## tetragonal Ba₂SrMg in P4mm
MACE-MPA-0 (machine-learned potential) results
incompressibility: 13 GPa

## orthorhombic CrIr₃ in Pmmn
GGA-PBEsol results
incompressibility: 367 GPa

## Ru3Ir2Co5 in P3m1
SevenNet-0 (machine-learned potential) results
incompressibility: 287 GPa

## monoclinic Sc₄HfTi₃Ir₆ in Cm
PET-MAD-S 1.6 (machine-learned potential) results
incompressibility: 141 GPa

## MgSc2Pd3 in P4/mmm
HSE results
incompressibility: 107 GPa

## L12 triiron aluminide
r²SCAN results
incompressibility: 170 GPa
measured: Fe3Al (Fm-3m): bulk modulus = 136 GPa (298 K, isothermal)

## rhombohedral Rb₃K₂CuAsP in R3m
PET-OMat-S (machine-learned potential) results
incompressibility: 17 GPa

## tetragonal Al₂TeSe₄ in I4/m
GGA-PBEsol results
incompressibility: 24 GPa

## monoclinic AuInSn in C2/m
r²SCAN results
incompressibility: 58 GPa

## Ca3Ag2 in P4/mbm
PET-OMat-S (machine-learned potential) results
incompressibility: 29 GPa

## Ba4PBr5 in Immm
MACE-MPA-0+D3(BJ) (machine-learned potential) results
incompressibility: 24 GPa

## rhombohedral Ta₅V₂C₇ in R3̄m
MACE-MPA-0 (machine-learned potential) results
incompressibility: 339 GPa

## tetragonal AuCuIn₂Te₄ in I4̄
PET-OMat-S+D3(BJ) (machine-learned potential) results
incompressibility: 49 GPa

## tetragonal Y₂Pd₂Ga in P4/mbm
PET-OMAD-S (machine-learned potential) results
incompressibility: 91 GPa

## Ba3Pt4Sn4 in I-43m
HSE results
incompressibility: 73 GPa

## tetragonal Y₃Ag₂Al in P4/mmm
PET-OMAD-S (machine-learned potential) results
incompressibility: 65 GPa